| formula | case | functional | remark | result |
|---|---|---|---|---|
| substitutional Sb on the Si site at the CoSi2(001)/Si(001) interface with half an atomic plane of Co | 1.69×10¹⁴ cm⁻² | hybrid DFT (HSE06) | the contact is strongly strained; an idealized interface; the same calculation in r2SCAN failed its lab check | energy on the substitutional site in the interior of Si relative to the main interface site 1.03 eV; energy for Si-site substitution in the third atomic layer of Si with respect to the main interfacial site 0.41 eV; ΔE vs. main interface site (Si site, atomic layer 1 of Si) 0.20 eV; E(Si site, 2nd CoSi2 atomic layer) − E(main interface site) 0.00 eV; energy difference ΔE (Si site in the bulk-like region of CoSi2 minus main interfacial site) 1.18 eV |
| substitutional C at the SiO2/Si(001) interface, Si site, abrupt interface model | 1.69×10¹⁴ cm⁻² | DFT (r2SCAN) | energies inside the oxide are probably several eV too high; an idealized interface; this method failed its lab check | energy of an interstitial in bulk SiO2 relative to the main interface site 3.70 eV; energy difference ΔE (O site in the bulk-like region of SiO2 minus main interfacial site) 3.56 eV |
| As in place of Si at the interface of NiSi(001) on Si(001) | 1.12×10¹⁴ per cm² | DFT (r2SCAN) | the contact is strongly strained; an idealized interface; this method failed its lab check | energy on the substitutional site in the interior of Si relative to the main interface site 0.84 eV; E(Si site, 7th Si atomic layer) − E(main interface site) 0.59 eV; energy for Si-site substitution in the third atomic layer of Si with respect to the main interfacial site 0.16 eV; energy at the substitutional site in the second Si atomic layer relative to the main interface site 0.01 eV; ΔE vs. main interface site (Si site, atomic layer 1 of Si) 0.00 eV; energy difference ΔE (Si site in the bulk-like region of NiSi minus main interfacial site) 1.08 eV |
| interfacial germanium impurity on silicon lattice sites, Sc3Si5(11-20) on Si(001) | 1.12×10¹⁴ cm⁻² | hybrid DFT (HSE06) | an idealized interface; the same calculation in r2SCAN failed its lab check | energy on the substitutional site in the interior of Si relative to the main interface site 0.21 eV; energy for Si-site substitution in the third atomic layer of Si with respect to the main interfacial site 0.18 eV; ΔE vs. main interface site (Si site, atomic layer 1 of Si) 0.00 eV; energy of the Si-site substitutional defect in the first atomic layer on the Sc3Si5 side, relative to the primary interface site -0.01 eV; energy difference ΔE (Si site in the bulk-like region of Sc3Si5 minus main interfacial site) 0.16 eV |
| W in place of Ti at the interface of C54-TiSi2(111) on Si(001) | 1.12×10¹⁴ per cm² | DFT (r2SCAN) | an idealized interface; this method failed its lab check | E_rel of an interstitial in bulk Si vs. the main interface site 4.35 eV; relative energy of the substitutional impurity on the Ti site in the third atomic layer of C54-TiSi2, referenced to the main interface site 0.00 eV; relative substitution energy, Ti site, C54-TiSi2 bulk, vs. main interface site 0.03 eV |
| Ge/Si(111) heterojunction with Zn on an interfacial Ge or Si site | 1.95×10¹⁴ cm⁻² | DFT (r2SCAN) | - | energy on the substitutional site in the interior of Si relative to the main interface site 0.83 eV; energy for Si-site substitution in the sixth atomic plane of Si with respect to the main interfacial site 0.83 eV; energy for Si-site substitution in the third atomic layer of Si with respect to the main interfacial site 0.74 eV; energy at the substitutional site in the second Si atomic layer relative to the main interface site 0.68 eV; ΔE vs. main interface site (Si site, atomic layer 1 of Si) 0.52 eV; ΔE vs. main interface site (Ge site, atomic layer 1 of Ge) 0.10 eV |
| Te in place of As or P at the interface of In0.5Ga0.5P on GaAs(001) | 1.56×10¹⁴ per cm² | DFT (r2SCAN) | - | energy difference ΔE (As site in the bulk-like region of GaAs minus main interfacial site) 0.02 eV; energy at the As site in the seventh atomic layer of GaAs relative to the main interface site 0.02 eV; energy of the impurity replacing As in the third atomic layer of GaAs with respect to the main interface site 0.01 eV; energy of the As-site substitutional defect in the first atomic layer on the GaAs side, relative to the primary interface site 0.00 eV; E(P site, 2nd In0.5Ga0.5P atomic layer) − E(main interface site) 0.00 eV; energy difference ΔE (P site in the bulk-like region of In0.5Ga0.5P minus main interfacial site) -0.01 eV |
| substitutional Ga at the SiO2/Si(111) interface, Si site, abrupt interface model | 1.95×10¹⁴ cm⁻² | DFT (r2SCAN) | a nearly equal site gives another shift; energies inside the insulator are largely the cost of charging the slab; an idealized interface; this method failed its lab check | energy of an interstitial in bulk SiO2 relative to the main interface site 2.12 eV |
| B_Ge at the GaAs/Ge(110) heterointerface | 1.46×10¹⁴ cm⁻² | hybrid DFT (HSE06) | - | energy on the substitutional site in the interior of Ge relative to the main interface site -0.04 eV; energy at the substitutional site in the second Ge atomic layer relative to the main interface site 0.00 eV |
| interfacial tellurium impurity on silicon lattice sites, MoSi2(110) on Si(111) | 1.95×10¹⁴ cm⁻² | DFT (r2SCAN) | the contact is strongly strained; a lone dopant may differ; an idealized interface; this method failed its lab check | energy on the substitutional site in the interior of Si relative to the main interface site 1.73 eV; energy for Si-site substitution in the sixth atomic plane of Si with respect to the main interfacial site 1.69 eV; energy for Si-site substitution in the third atomic layer of Si with respect to the main interfacial site 1.74 eV; ΔE vs. main interface site (Si site, atomic layer 1 of Si) 0.87 eV; energy of the Si-site substitutional defect in the first atomic layer on the MoSi2 side, relative to the primary interface site 0.00 eV; substitutional site energy on the Si site at the interface, relative to the main interface site 0.05 eV |
| Mg in place of Ge or Si at the interface of Si0.5Ge0.5 on Si(111) | 1.95×10¹⁴ per cm² | DFT (r2SCAN) | the alloy is an ordered stand-in | E(Ge site, 2nd Si0.5Ge0.5 atomic layer) − E(main interface site) 0.04 eV; E(Si site, 2nd Si0.5Ge0.5 atomic layer) − E(main interface site) 0.00 eV; energy difference ΔE (Ge site in the bulk-like region of Si0.5Ge0.5 minus main interfacial site) 0.00 eV; energy difference ΔE (Si site in the bulk-like region of Si0.5Ge0.5 minus main interfacial site) -0.04 eV |
| B_Si substitutional defect at the Si(110)/C49-TiSi2(021) interface | 1.19×10¹⁴ cm⁻² | hybrid DFT (HSE06) | the contact is strongly strained; an idealized interface; the same calculation in r2SCAN failed its lab check | energy on the substitutional site in the interior of Si relative to the main interface site 1.05 eV; energy for Si-site substitution in the third atomic layer of Si with respect to the main interfacial site 0.42 eV; energy at the substitutional site in the second Si atomic layer relative to the main interface site 0.00 eV; ΔE vs. main interface site (Si site, atomic layer 1 of Si) 0.15 eV; substitutional impurity energy on the Si site in bulk C49-TiSi2, relative to the main interface site 0.44 eV |
| interfacial tin impurity on silicon lattice sites, NiSi(101) on Si(111) | 1.95×10¹⁴ cm⁻² | DFT (r2SCAN) | an idealized interface; this method failed its lab check | energy difference ΔE (Si site in the bulk-like region of NiSi minus main interfacial site) 1.06 eV |
| interstitial Cu at the TiSi(111)/Si(001) interface | 1.12×10¹⁴ cm⁻² | DFT (r2SCAN) | another sort of site lies lower; a nearly equal site gives another shift; an idealized interface; this method failed its lab check | E_rel of an interstitial in bulk Si vs. the main interface site 1.60 eV; relative energy of the interface interstitial (main interface site as zero) 0.00 eV; ΔE vs. main interface site (Si site, atomic layer 1 of Si) -0.32 eV; energy of an interstitial in bulk TiSi relative to the main interface site 2.10 eV; energy difference ΔE (Si site in the bulk-like region of TiSi minus main interfacial site) 1.17 eV |
| C impurity on the N site at the Pt(001)/GaN(0001) interface | 1.42×10¹⁴ cm⁻² | DFT (r2SCAN) | an idealized interface; this method failed its lab check on Si and Ge | energy difference ΔE (N site in the bulk-like region of GaN minus main interfacial site) 0.72 eV; energy change on moving the dopant from the main interface site to the N site in the sixth atomic layer on the GaN side 0.65 eV; E(N site, 4th atomic layer of GaN) − E(main interface site) 0.53 eV; E(N site, 2nd GaN atomic layer) − E(main interface site) 0.00 eV; substitutional site energy on the N site at the interface, relative to the main interface site 0.12 eV |
| hydrogen interstitial at the interface between InAs and the GaSb(001) substrate | 1.33×10¹⁴ cm⁻² | DFT (r2SCAN) | - | energy of an interstitial in bulk GaSb relative to the main interface site 0.02 eV; relative energy of the interface interstitial (main interface site as zero) 0.00 eV; energy of an interstitial in bulk InAs relative to the main interface site 0.06 eV |
| O as an interstitial at the interface of C54-TiSi2(311) on Si(111) | 1.3×10¹⁴ per cm² | DFT (r2SCAN) | the contact is strongly strained; an idealized interface; this method failed its lab check | E_rel of an interstitial in bulk Si vs. the main interface site 0.64 eV; relative energy of the interface interstitial (main interface site as zero) 0.00 eV; relative energy of the interstitial in the interior of C54-TiSi2 (main interface site = 0) 1.80 eV |
| interfacial bismuth impurity on silicon lattice sites, ScSi(010) on Si(001) | 1.69×10¹⁴ cm⁻² | DFT (r2SCAN) | a lone dopant may differ; an idealized interface; this method failed its lab check | energy on the substitutional site in the interior of Si relative to the main interface site 1.05 eV; E(Si site, 7th Si atomic layer) − E(main interface site) 1.06 eV; energy for Si-site substitution in the third atomic layer of Si with respect to the main interfacial site 1.11 eV; ΔE vs. main interface site (Si site, atomic layer 1 of Si) 0.00 eV; energy of the impurity replacing Si in the third atomic layer of ScSi with respect to the main interface site 0.72 eV; energy difference ΔE (Si site in the bulk-like region of ScSi minus main interfacial site) 0.66 eV |
| Sn substituting for Ge or Si at the Si0.5Ge0.5/Si(110) heterointerface | 1.19×10¹⁴ cm⁻² | DFT (r2SCAN) | the alloy is an ordered stand-in | energy difference ΔE (Ge site in the bulk-like region of Si0.5Ge0.5 minus main interfacial site) 0.04 eV; energy difference ΔE (Si site in the bulk-like region of Si0.5Ge0.5 minus main interfacial site) 0.01 eV |
| P substituting for N at the Al0.25Ga0.75N/GaN(0001) heterointerface | 2.85×10¹⁴ cm⁻² | hybrid DFT (HSE06) | - | energy difference ΔE (N site in the bulk-like region of GaN minus main interfacial site) 0.02 eV; E(N site, 4th atomic layer of GaN) − E(main interface site) 0.00 eV; E(N site, 2nd GaN atomic layer) − E(main interface site) 0.01 eV; energy difference ΔE (N site in the bulk-like region of Al0.25Ga0.75N minus main interfacial site) 0.31 eV |
| interfacial indium impurity on silicon lattice sites, ZrSi(001) on Si(111) | 1.95×10¹⁴ cm⁻² | hybrid DFT (HSE06) | the contact is strongly strained; an idealized interface; the same calculation in r2SCAN failed its lab check | energy on the substitutional site in the interior of Si relative to the main interface site 1.08 eV; energy for Si-site substitution in the third atomic layer of Si with respect to the main interfacial site 0.67 eV; energy at the substitutional site in the second Si atomic layer relative to the main interface site 0.00 eV; energy difference ΔE (Si site in the bulk-like region of ZrSi minus main interfacial site) 1.54 eV |
| carbon replacing silicon at the interface between NiSi2(110) and Si(110) | 1.59×10¹⁴ cm⁻² | hybrid DFT (HSE06) | another sort of site lies lower; an idealized interface; the same calculation in r2SCAN failed its lab check | energy on the substitutional site in the interior of Si relative to the main interface site 0.30 eV; energy for Si-site substitution in the third atomic layer of Si with respect to the main interfacial site 0.20 eV; energy at the substitutional site in the second Si atomic layer relative to the main interface site 0.00 eV; energy difference ΔE (Si site in the bulk-like region of NiSi2 minus main interfacial site) 2.95 eV |
| Si(001)/SiO2 interface with interstitial F, graded model | 1.69×10¹⁴ cm⁻² | DFT (r2SCAN) | another sort of site lies lower; a nearly equal site gives another shift; energies inside the insulator are largely the cost of charging the slab; an idealized interface; this method failed its lab check | E_rel of an interstitial in bulk Si vs. the main interface site 1.46 eV; relative energy of the interface interstitial (main interface site as zero) 0.00 eV; substitutional site energy on the O site at the interface, relative to the main interface site -0.25 eV; energy of an interstitial in bulk SiO2 relative to the main interface site 2.39 eV; energy difference ΔE (O site in the bulk-like region of SiO2 minus main interfacial site) 2.05 eV |
| F as an interstitial at the interface of Si0.75Ge0.25 on Si(001) | 1.69×10¹⁴ per cm² | hybrid DFT (HSE06) | the alloy is an ordered stand-in | E_rel of an interstitial in bulk Si vs. the main interface site 0.04 eV; relative energy of the interface interstitial (main interface site as zero) 0.00 eV; energy of an interstitial in bulk Si0.75Ge0.25 relative to the main interface site 0.00 eV |
| S in place of Ge at the interface of NiGe(212) on Ge(001) | 1.55×10¹⁴ per cm² | hybrid DFT (HSE06) | a nearly equal site gives another shift; the contact is strongly strained; an idealized interface; the same calculation in r2SCAN failed its lab check | energy on the substitutional site in the interior of Ge relative to the main interface site 1.78 eV; energy for Ge-site substitution in the third atomic layer of Ge with respect to the main interfacial site 0.57 eV; ΔE vs. main interface site (Ge site, atomic layer 1 of Ge) 0.00 eV; energy difference ΔE (Ge site in the bulk-like region of NiGe minus main interfacial site) 0.60 eV |
| Al_Si substitutional defect at the Si(001)/C49-TiSi2(010) interface | 1.69×10¹⁴ cm⁻² | DFT (r2SCAN) | a nearly equal site gives another shift; the contact is strongly strained; an idealized interface; this method failed its lab check | energy on the substitutional site in the interior of Si relative to the main interface site 1.13 eV; energy for Si-site substitution in the sixth atomic plane of Si with respect to the main interfacial site 1.05 eV; energy for Si-site substitution in the third atomic layer of Si with respect to the main interfacial site 0.66 eV; ΔE vs. main interface site (Si site, atomic layer 1 of Si) 0.00 eV; substitutional site energy on the Si site in the first atomic layer of C49-TiSi2, relative to the main interface site 0.09 eV; ΔE of the impurity on an Si site, atomic layer 3 of C49-TiSi2 (main interface site = 0) 0.17 eV |
| interstitial H at the Ge/Si(111) interface | 1.95×10¹⁴ cm⁻² | DFT (r2SCAN) | - | E_rel of an interstitial in bulk Si vs. the main interface site 0.05 eV; relative energy of the interface interstitial (main interface site as zero) 0.00 eV; E_rel of an interstitial in bulk Ge vs. the main interface site 0.06 eV; energy on the substitutional site in the interior of Ge relative to the main interface site 0.12 eV |
| C in place of Ge or Si at the interface of SiO2 on Si0.75Ge0.25(001) | 1.66×10¹⁴ per cm² | DFT (r2SCAN) | energies inside the oxide are probably several eV too high; an idealized interface; this method failed its lab check | energy difference ΔE (Ge site in the bulk-like region of Si0.75Ge0.25 minus main interfacial site) 0.95 eV; energy difference ΔE (Si site in the bulk-like region of Si0.75Ge0.25 minus main interfacial site) 0.99 eV; energy change on moving the dopant from the main interface site to the Ge site in the sixth atomic layer on the Si0.75Ge0.25 side 0.95 eV; energy of the impurity replacing Ge in the third atomic layer of Si0.75Ge0.25 with respect to the main interface site 0.85 eV; E(Ge site, 2nd Si0.75Ge0.25 atomic layer) − E(main interface site) 0.24 eV; E(Si site, 2nd Si0.75Ge0.25 atomic layer) − E(main interface site) 0.00 eV |
| interfacial germanium impurity on silicon lattice sites, TiSi(001) on Si(111) | 1.95×10¹⁴ cm⁻² | hybrid DFT (HSE06) | the contact is strongly strained; an idealized interface; the same calculation in r2SCAN failed its lab check | energy on the substitutional site in the interior of Si relative to the main interface site 0.09 eV; energy for Si-site substitution in the third atomic layer of Si with respect to the main interfacial site 0.08 eV; ΔE vs. main interface site (Si site, atomic layer 1 of Si) 0.00 eV; energy of the Si-site substitutional defect in the first atomic layer on the TiSi side, relative to the primary interface site 0.05 eV; energy difference ΔE (Si site in the bulk-like region of TiSi minus main interfacial site) 0.31 eV |
| interfacial Ge occupying Al or Ga lattice sites in the Al0.25Ga0.75As/GaAs(001) heterostructure | 1.56×10¹⁴ cm⁻² | DFT (r2SCAN) | - | energy difference ΔE (Ga site in the bulk-like region of Al0.25Ga0.75As minus main interfacial site) 0.01 eV; energy difference ΔE (Al site in the bulk-like region of Al0.25Ga0.75As minus main interfacial site) 0.08 eV |
| chlorine interstitial at the interface between Al0.5Ga0.5As and the GaAs(001) substrate | 1.56×10¹⁴ cm⁻² | hybrid DFT (HSE06) | - | energy of an interstitial in bulk GaAs relative to the main interface site 0.27 eV; relative energy of the interface interstitial (main interface site as zero) 0.00 eV; energy of an interstitial in bulk Al0.5Ga0.5As relative to the main interface site 0.03 eV |
| Zn_Ga substitutional defect at the interface between ZrB2(0001) and GaN(0001) | 2.85×10¹⁴ cm⁻² | DFT (r2SCAN) | a lone dopant may differ; an idealized interface; this method failed its lab check on Si and Ge | energy difference ΔE (Ga site in the bulk-like region of GaN minus main interfacial site) 1.00 eV; impurity energy on the gallium sublattice in the fifth atomic plane of GaN, referenced to the principal interfacial site 0.68 eV; energy of the impurity replacing Ga in the third atomic layer of GaN with respect to the main interface site 0.25 eV; energy of the Ga-site substitutional defect in the first atomic layer on the GaN side, relative to the primary interface site 0.00 eV |